DFT results

- tetragonal ordered Ge0.375Si0.625 in I-42m, P substitutional on Ge (PGe) (site 1 of 2), sublattice concentration 1/12: DFT (PBEsol) substitution energy 0.2 eV